First-principles data

A Zn substitutional on Ga (Zn(Ga)) in ordered In0.5Ga0.5Sn (P4/mmm) (substituted fraction x = 1/8) was studied in DFT-PBEsol (remark: doubtful: the k-mesh, or the interpolation on it, may be too coarse), where its substitution energy equals 0.7 eV.